| crystal | space group | functional | result |
|---|---|---|---|
| Tc5ZnGa3Si6 | P1 | DFT (r2SCAN) | ε_∞ 24.21; lowest optical phonon frequency at Γ 96 cm⁻¹; highest optical phonon frequency for q → 0 including the nonanalytic term 465 cm⁻¹ |
| MgTiB4 | P6/mmm | DFT (r2SCAN) | V/N 9.1 Å3/atom |
| Th2N2ClF | No. 129 | r2SCAN+rVV10 | density ρ 8.62 g/cm3; decomposition energy (negative if stable) 5 meV atom⁻¹; E_coh per atom 6.92 eV atom⁻¹ |
| technetium platinum boride Tc5Pt3B | No. 8 | DFT (r2SCAN) | formation energy from the elements -0.13 eV atom⁻¹ |